Simulation summary

According to rev-vdW-DF2, ZrMoTeSeS2 (P-3m1) has a formation energy of -1.0 eV/atom.
At the r2SCAN level, the zinc tantalum oxide Zn4Ta2O9 (P-3c1) shows a lattice thermal conductivity along the a axis at 300 K from the Boltzmann transport equation with r2SCAN of 2.83 W m-1 K-1, a κL along b at 300 K (r2SCAN, phonon BTE) of 2.83 W m-1 K-1, a lattice thermal conductivity along [001] at 300 K obtained by solving the BTE with r2SCAN force constants of 3.10 W m-1 K-1, a mean free path above which phonons carry half of the heat at 300 K (Boltzmann transport, r²SCAN) of 21.8 nm, an average LTC at 300 K excluding isotope scattering, from r2SCAN Boltzmann transport calculations of 2.96 W m-1 K-1 and a Γ_4ph/Γ_total of heat-carrying phonons at 300 K (r2SCAN, BTE) of 15.9 %.
At the vdW-DF-cx level, the sodium palladium carbide Na2PdC2 (P-3m1) shows a formation energy of 0.1 eV/atom.
At the r2SCAN level, the osmium platinum boride Os5PtB4 (P-6m2) shows a theoretical density of 17.59 g/cm³, an energy above the lowest-energy combination of other phases of 66 meV/atom, an atomization energy per atom of 7.27 eV/atom and a DOS at EF of 0.35 per eV per atom.
At the r2SCAN, from the Fermi surface level, diplatinum silicide (Pt2Si) (P6_3/mmc) shows a ⟨ωp⟩ of 5.22 eV.
At the PBEsol level, Sc4Ru3Sn (Im-3m) shows a V/N of 17 Å³/atom.
At the r2SCAN, quasi-harmonic to first order level, CaB2C14 (Cmmm) shows a mean linear thermal expansion coefficient at 300 K from r2SCAN of 4.4 ppm/K, a mean αL (r²SCAN, 300–1000 K) of 5.8 ppm/K, a Grüneisen γ (300 K, r²SCAN) of 0.50 and a (∂P/∂T)_V at 300 K (r2SCAN) of 0.69 MPa/K.
According to HSE06 with independent particles, at long wavelengths, the silver magnesium fluoride AgMgF5 (Imma) has a HSE06 independent-particle birefringence in the long-wavelength limit of 0.346 and a static refractive index (HSE06, independent-particle approximation) of 1.57.